Calculations on Sr(H2SO4)(HSO4)2 [P-1, #2] with HSE06 yield a theoretical smallest direct gap of 8.13 eV and a theoretical E_g (with SOC) of 8.09 eV.

With HSE06, we obtain for Mn2Pt2O7 [Fd-3m, #227] a theoretical VBM–CBM gap of 0.00 eV.

With r2SCAN+U, we obtain for Ti11O18 [P1, #1] a stiffness matrix element C24 of 6.1 GPa, a stiffness matrix element C25 of -6.0 GPa, a stiffness matrix element C26 of 1.1 GPa, a stiffness matrix element C34 of -2.3 GPa, a stiffness matrix element C35 of -5.1 GPa and a stiffness matrix element C36 of 3.3 GPa.

Calculations on Ca2La3Bi3 [P63/mcm] with r2SCAN+rVV10 yield a nearest-neighbour La–Bi distance of 3.26 Å and a nearest-neighbour Ca–Bi distance of 3.38 Å.